| formula | space group | system | functional | remark | result | experiment |
|---|---|---|---|---|---|---|
| Pt12FeHf3 | P4/mmm, tetragonal | - | r2SCAN | - | DOS within ~0.4 eV of E_F 0.388 states/eV per atom; spin polarization P close to the Fermi level -24.39 %; max. atomic spin moment m_s 3.707 Bohr magnetons | - |
| IrCo14Ni | P4/mmm | neutral Co vacancy (site 1 of 5), 32-atom cell, from the pure elements | PBEsol | - | energy of formation 2.0 eV | - |
| Ca2AuBi | Fm-3m | (110) surface, 5.3 Å film | r2SCAN | - | computed smallest valence-to-conduction band gap at the same k-point 0.697 eV | - |
| Y4PSe2S | P2/m, monoclinic | Cl_S, sublattice concentration 1/4 | SevenNet-l3i5 (machine-learned potential) | - | ΔE_sub 1.4 eV | - |
| In2AgAuCu | P3m1, trigonal | - | r2SCAN | - | lattice parameter a 4.493 Å; c-axis lattice parameter 5.592 Å; D_calc 10.16 g/cc; mean nearest-neighbour (NN) spacing 2.719 Å; average bond length from Cu to its 11 closest atoms 2.834 Å | - |
| ZnFrAs(11-20) surface | P-6m2, hexagonal | thickness t = 10.6 Å | r2SCAN | - | electron affinity (EA) 2.2 eV | - |
| CdMg3CsAs3 | Pmm2, orthorhombic | - | B1WC | - | computed largest gap near E_F 1.823 eV; computed electronic gap between occupied and empty levels 1.823 eV | - |
| Li4S3OH4 | Pm, monoclinic | - | revM06 | - | computed energy band gap 5.7 eV | - |
| GeSiC | P1, triclinic | As_Ge (site 3 of 4), sublattice concentration 1/8 | r2SCAN | doubtful | ΔE_sub 0.5 eV | - |
| AlSb | F-43m | Li substituting for Al, 1 in 27 | r2SCAN+rVV10 | doubtful: the moment doesn't fit the electron count, so bands are partly filled on this k-mesh | computed largest gap near E_F 1.277 eV; computed electronic gap between occupied and empty levels 0.000 eV | undoped AlSb (zincblende, F-43m): band gap 1.6 eV (0 K) |
| ScLaC(0 1 0) surface | Pmmn, orthorhombic | thickness t = 13.7 Å | vdW-DF3-opt1 | - | work function φ 2.9 eV | - |
| NbFr2SeBr5 | I4mm, tetragonal | - | TM | - | electron band mass 1.74 mₑ | - |